Calculations on Sr$_{3}$As$_{2}$O$_{6}$ in R$\bar{3}$c with HSE06 hybrid DFT yield a theoretical direct band gap of 4.65 eV and a theoretical electronic band gap E$_{g}$ with SOC included of 4.59 eV.
With r2SCAN+rVV10, we obtain for a neutral Se vacancy in Y3InSe5 in P21/m (Se-rich) an energy of formation of 3.74 eV.
With r2SCAN meta-GGA, we obtain for PbB2O4 in R3c a magnetization M of 0.00 μ_B/atom.
With PBEsol, for its lowest face, we obtain for Hf$_{5}$Sn$_{2}$B$_{8}$ (hafnium tin boride) in P$\bar{6}$m2 a γ$_{s}$ of 0.72 J/m² and a work function Φ of 4.75 eV.
Calculations on W3Mo2O15 in P21/m with HSE06 hybrid DFT yield a theoretical direct band gap of 3.57 eV and a theoretical electronic band gap E$_{g}$ with SOC included of 2.60 eV.
Calculations on NbFeYCaO$_{6}$ in P2$_{1}$ with r2SCAN meta-GGA yield a D$_{calc}$ of 5.22 g/cm³, a decomposition energy ΔE$_{d}$ (compound minus competing phases) of 42 meV atom⁻¹ and an E$_{coh}$ per atom of 6.42 eV per atom.
With r2SCAN meta-GGA, we obtain for Al$_{4}$BeB$_{2}$O$_{10}$ in P$\bar{1}$ a D$_{calc}$ of 3.75 g/cm³, a decomposition energy ΔE$_{d}$ (compound minus competing phases) of 71 meV atom⁻¹ and an E$_{coh}$ per atom of 6.47 eV per atom.
Calculations on the (10$\bar{1}$2) surface plane of ScAlHf$_{2}$N$_{2}$ (scandium aluminum hafnium nitride) in P6$_{3}$/mmc with r2SCAN meta-GGA yield a surface energy of 1.92 J/m².
Calculations on alpha-sodium disilicate with r2SCAN meta-GGA yield a G-modulus of 36 GPa and an elastic modulus of 92 GPa. When Na2Si2O5 (amorphous) is measured, the shear modulus is 22.9 GPa and the Young's modulus is 60.3 GPa.
Calculations on NaTl$_{5}$Sr$_{9}$O$_{12}$ (sodium thallium strontium oxide) in P31m with r2SCAN+rVV10 yield a G-modulus of 27 GPa and an elastic modulus of 68 GPa.
Calculations on the NaCl-type manganese mononitride (211) surface with r2SCAN meta-GGA yield a surface energy of 1.96 J/m².
Calculations on AlCuSi$_{2}$P$_{4}$ in I$\bar{4}$ with HSE06 with spin-orbit coupling where it matters, averaged at 300 K, over all directions yield an avg. m$_{h}$* at the HSE06 level of 0.54 m_0.